First-principles data

We ran MEAM (force field) on Ag7Cu intermetallic [R-3m] (ε_biax = -3% in the (0001) plane, all other strains zero) and found that its strain energy per atom is 26.83 meV/atom and its average in-plane normal stress (+ tensile, − compressive) is -9.630 GPa.
We ran GFN1-xTB (tight binding) on 1T-platinum(IV) sulfide (+1% isotropic strain within the (10-10) plane) and found that its strain energy per atom is -196.3 meV/atom and its average in-plane normal stress (+ tensile, − compressive) is 2.480 GPa.
We ran PBEsol on Ag2CdGeSe3Te [Cm] (+1% axial strain along [100] at fixed cross-section) and found that its strain energy per atom is 0.479 meV/atom and its uniaxial stress (tension positive) is 0.792 GPa.
We ran PET-OMat-S (machine-learned potential) on Ru2CoNi2Al3 intermetallic [R3m] (uniaxial strain ∥ [1-100]: +3%) and found that its strain energy per atom is 5.826 meV/atom and its uniaxial stress (tension positive) is 4.616 GPa.
We ran PBEsol on CaMgCo4 intermetallic [F-43m] (uniaxial strain ∥ [001]: -0.75%) and found that its strain energy per atom is 0.278 meV/atom and its uniaxial stress (tension positive) is -0.740 GPa.
When mercury gallium bromide (HgGaBr4) [P-1] (ε_biax = +4.5% in the (001) plane, all other strains zero) is calculated with rev-vdW-DF2, the strain energy per atom is 7.035 meV/atom and the average in-plane normal stress (+ tensile, − compressive) is 0.765 GPa.
When yttrium gold silicide (Y2Au3Si) [Pmm2] (+1.5% isotropic strain within the (100) plane) is calculated with MACE-MPA-0 (machine-learned potential), the strain energy per atom is 5.918 meV/atom and the average in-plane normal stress (+ tensile, − compressive) is 2.930 GPa.
We ran MACE-MPA-0 (machine-learned potential) on lanthanum iron rhodium germanide (La2FeRhGe4) [Amm2] (+0.75% isotropic strain within the (010) plane) and found that its strain energy per atom is 1.180 meV/atom and its average in-plane normal stress (+ tensile, − compressive) is 1.218 GPa.
We ran r2SCAN on zircon-type ScVO4 [I41/amd] (+3% biaxial strain in the (110) plane) and found that its strain energy per atom is 13.71 meV/atom and its average in-plane normal stress (+ tensile, − compressive) is 6.204 GPa.
We ran MACE-MPA-0 (machine-learned potential) on KTaO3 [Pm-3m] (+1% biaxial strain in the (110) plane) and found that its strain energy per atom is 2.817 meV/atom and its average in-plane normal stress (+ tensile, − compressive) is 3.398 GPa.
When Ni3GeSi2 [Pmm2] (+4.5% [001]/[100] shear strain) is calculated with PET-OMat-S (machine-learned potential) (remark: doubtful), the strain energy per atom is 7.285 meV/atom and the τ_shear is 4.311 GPa.
We ran EAM (force field) on Co4Pd3Ni3 intermetallic [P3m1] (uniaxial strain ∥ [11-20]: +1%) and found that its strain energy per atom is 0.574 meV/atom and its uniaxial stress (tension positive) is 1.450 GPa.